## amorphous SiO₂ with a surface OH density of 4.1 nm⁻², band of the symmetric Si-C stretch of CH3 bonded to Si (mixed with the motion of the slab's own bonds; symmetric Si-O stretch of O bonded to two Si; one mode per cell) at the reacting site after the step O-H* + SiMe3(NMe2) → O-SiMe2(NMe2)* + CH4, slab model with a cell area of 1.5 nm²
r2SCAN+rVV10 results
remark: not checked against measurements; one small patch, and a learned potential made the glass; noisy force constants; the product may have lower forms; less sure, as it couples to atoms that were held
infrared intensity (per cell, field normal to the surface): 8.6 km/mol